Simulation summary

Formula, Space group, Functional, Result
GeTiZn2, P4/mmm, PBEsol, Debye characteristic temperature from elastic data 415.6 K
BaBi2Ca4O2, Pmm2, PBEsol, Debye characteristic temperature from elastic data 223.1 K
AgAuSr2, P4/mmm, HISS, Debye characteristic temperature from elastic data 162.9 K
AsClSr2, R-3m, AM05, Debye characteristic temperature from elastic data 238.9 K
CaS2, I4/mcm, LDA, Debye characteristic temperature from elastic data 465.8 K
As2HfS2Zr, Imm2, PBEsol, Debye characteristic temperature from elastic data 400.5 K
In2P5Sc3, C2/m, PET-OMAD-S (machine-learned potential), Debye characteristic temperature from elastic data 380.4 K
CdHg2MgTe4, I-4, PBEsol, Debye characteristic temperature from elastic data 149.0 K
Cd4SSe5Zn2, P3m1, PBEsol, Debye characteristic temperature from elastic data 206.1 K
OSrTeZn, Cmc21, PBEsol, Debye characteristic temperature from elastic data 241.5 K
Ca3I2MgPSb, Pm, PBEsol, Debye characteristic temperature from elastic data 231.4 K; directional harmonic mean hole mass ⟨1/mh*⟩⁻¹ 0.468 mₑ
F4LaO4Y3, I4mm, SevenNet-l3i5+D3(BJ) (machine-learned potential), Debye characteristic temperature from elastic data 394.1 K
Cd2Mg5Se7, R3m, PBEsol, Debye characteristic temperature from elastic data 217.4 K
AgAl6CuW4, C2/m, HSE06, Debye characteristic temperature from elastic data 334.9 K
CrMo2Pt3Rh6, C2/m, SevenNet-0 (machine-learned potential), Debye characteristic temperature from elastic data 297.6 K
Fr2BaPbF6, R3, PET-MAD-S 1.6 (machine-learned potential), Debye characteristic temperature from elastic data 128.6 K